Ba(110) on Mo₂C(101)
functional: r2SCAN+rVV10
work of separation: 2.14 J m⁻²
W_adh (upper limit 2 × metal surface energy): 0.88 J m⁻²
Young–Dupré contact angle: 0 deg

P-43m Cu3TaS4(110) on Pmc21 AlGaN2(100) [wurtzite (11-20)]
functional: r2SCAN+rVV10
work of separation: 0.77 J m⁻²
interfacial dipole: 1.61 eV

Rh(001) on YAlO₃(010)
functional: r2SCAN+rVV10
remark: this method failed a lab check: a work of adhesion's change between two substrates
work of separation: 1.00 J m⁻²
W_adh (upper limit 2 × metal surface energy): 1.00 J m⁻²
Young–Dupré contact angle: 132 deg

TiN(100) (Fm3̄m) with a NbAs(001) (I4₁md) overlayer
functional: r2SCAN+rVV10
remark: the work of separation and contact potential missed their lab checks
work of separation: 0.98 J m⁻²
closest atomic contact across the interface: 2.89 Å

Si(111) (Fd3̄m) with a BaPdS₂(010) (Cmcm) overlayer
functional: r2SCAN+rVV10
work of separation: 1.11 J m⁻²
interfacial dipole: -1.50 eV

CuPd(110) on AlPO₄(101̄2)
functional: r2SCAN+rVV10
remark: this method failed a lab check: a work of adhesion's change between two substrates
work of separation: 0.69 J m⁻²
W_adh (upper limit 2 × metal surface energy): 0.69 J m⁻²
Young–Dupré contact angle: 130 deg

I41md TaP(001) on Fd-3m TiW(100) [bcc (100)]
functional: r2SCAN+rVV10
remark: the work of separation and contact potential missed their lab checks
work of separation: 5.32 J m⁻²
interfacial contact potential: 0.67 eV

In(101) on rutile-structured TiO₂(100)
functional: r2SCAN+rVV10
remark: this method failed a lab check: a work of adhesion's change between two substrates
work of separation: 0.58 J m⁻²
W_adh (upper limit 2 × metal surface energy): 0.58 J m⁻²
Young–Dupré contact angle: 83 deg

SiC₂N₄(100) (Pn3̄m) with a Ba₅Sb₄(100) (Cmce) overlayer
functional: r2SCAN+rVV10
work of separation: 1.03 J m⁻²
interfacial dipole: -0.27 eV

Ru(101̄0) (P6₃/mmc) with a TaN(101̄0) (P6̄2m) overlayer
functional: r2SCAN+rVV10
work of separation: 4.36 J m⁻²
closest atomic contact across the interface: 2.13 Å
interfacial contact potential: -0.12 eV

CdS(110) (F4̄3m) with a SiO₂(011̄1) (P3₂21) overlayer
functional: r2SCAN+rVV10
work of separation: 0.44 J m⁻²

LaSb₅O₁₂(101̄4) (R3̄m) with an YH₂(110) (Fm3̄m) overlayer
functional: r2SCAN+rVV10
remark: this method failed a lab check: work of separation
work of separation: 3.81 J m⁻²

R3m NiS(11-20) on I41/amd GdVO4(110)
functional: r2SCAN+rVV10
remark: this method failed a lab check: work of separation
work of separation: 0.42 J m⁻²

SiO₂(100) (I4̄2d) with a Hf₅Te₄(110) (I4/m) overlayer
functional: r2SCAN+rVV10
remark: this method failed a lab check: work of separation
work of separation: 0.85 J m⁻²

GeO₂(101̄1) (P3₁21) with a Li₂Se(110) (Fm3̄m) overlayer
functional: r2SCAN+rVV10
work of separation: 0.93 J m⁻²
interfacial dipole: -0.51 eV

GaN(101̄0) (P6₃mc) with a CaTa₄O₁₁(101̄2) (P6₃22) overlayer
functional: r2SCAN+rVV10
work of separation: 1.20 J m⁻²
interfacial dipole: 0.07 eV

Pn-3m SiC2N4(111) on P63/mmc Sc2O2S(0001)
functional: r2SCAN+rVV10
work of separation: 0.82 J m⁻²

Sc(0001) on α-cristobalite-structured SiO₂(111)
functional: r2SCAN+rVV10
remark: this method failed its lab check
work of separation: 1.75 J m⁻²
W_adh (upper limit 2 × metal surface energy): 1.75 J m⁻²
Young–Dupré contact angle: 82 deg

I4/mmm NbGa3(001) on I41md NbP(001)
functional: r2SCAN+rVV10
remark: the work of separation and contact potential missed their lab checks
work of separation: 2.32 J m⁻²
interfacial contact potential: -0.05 eV

P-6m2 NbN(10-11) on P3121 GeO2(10-10)
functional: r2SCAN+rVV10
remark: this method failed a lab check: work of separation
work of separation: 3.52 J m⁻²

RhF₃(101̄4) (R3̄c) with a SiO₂(100) (I4̄2d) overlayer
functional: r2SCAN+rVV10
work of separation: 2.08 J m⁻²

Cu₃NbS₄(110) (P4̄3m) with a MgAs₄(100) (P4₁2₁2) overlayer
functional: r2SCAN+rVV10
work of separation: 0.54 J m⁻²
interfacial dipole: -1.98 eV

CuZn(110) on graphite-structured C(0001)
functional: r2SCAN+rVV10
remark: this method failed its lab check
work of separation: 0.41 J m⁻²
W_adh (upper limit 2 × metal surface energy): 0.41 J m⁻²

MgF₂(100) (P4₂/mnm) with a NbAs(001) (I4₁md) overlayer
functional: r2SCAN+rVV10
remark: this method failed a lab check: work of separation
work of separation: 0.22 J m⁻²